## YSc₅N₆ (space group C2/m, monoclinic), at a temperature of 600 K
r²SCAN results
median free path (heat carriers): 26 nm
median speed (heat carriers): 5.1 km/s
median lifetime (heat carriers): 5.2 ps